[PBEsol with spin–orbit coupling] ScSn2 [I4_1/amd]: ρa(300 K) = 23 μΩ·cm, resistivity parallel to c at 300 K = 64 μΩ·cm
[DFT (r2SCAN)] TmWO4Cl [P-1] (remark: without LO-TO splitting): top zone-centre optical mode = 1003 1/cm
[DFT (r2SCAN)] YCu2Si2 [I4/mmm]: room-temperature resistivity = 9.9 μΩ·cm
[HSE06 with spin–orbit coupling] indium monotelluride [R3m], holes in the valence band: S (300 K, doping 1e+18 cm⁻³) = 344 uV/K, S (300 K, doping 1e+19 cm⁻³) = 164 uV/K, S (300 K, doping 1e+20 cm⁻³) = 52 uV/K
[DFT (r2SCAN)] NaNbS6 [Cc] (remark: signs depend on the cell's orientation): electronic term of the EO tensor element r11 = -1.75 pm/V, electronic term of the EO tensor element r23 = 0.82 pm/V, electronic term of the EO tensor element r42 = 0.58 pm/V, electronic term of the EO tensor element r53 = -0.37 pm/V, electronic term of the EO tensor element r62 = 0.49 pm/V, electronic term of the EO tensor element r31 = -0.26 pm/V
[r²SCAN+rVV10] silver aluminum telluride [Pmn2_1]: F_vib including zero-point energy at 50 K = 24 meV per atom, F_vib including zero-point energy at 100 K = 16 meV per atom, F_vib including zero-point energy at 200 K = -12 meV per atom, F_vib including zero-point energy at 298 K = -51 meV per atom, F_vib including zero-point energy at 600 K = -215 meV per atom, F_vib including zero-point energy at 1000 K = -492 meV per atom
[HSE06 with spin–orbit coupling] GeP2Se6 [R3]: ratio of a-axis electrical conductivity to relaxation time at 600 K without doping = 0.00060 ×10¹⁸ per Ω m s, ratio of a-axis electrical conductivity to relaxation time at 900 K without doping = 0.026 ×10¹⁸ per Ω m s, σc/τ (undoped, 600 K) = 0.00037 ×10¹⁸ per Ω m s, σc/τ (undoped, 900 K) = 0.016 ×10¹⁸ per Ω m s
[DFT (r2SCAN)] Rb2Pt(IO3)6 [R-3], temp. 600 K: 3rd-order/2nd-order force ratio in percent for thermal displacements with classical statistics = 23, % of heat-carrying phonon scattering from 4ph processes = 17, coherences' conductivity κC as a percentage of total lattice thermal conductivity = 48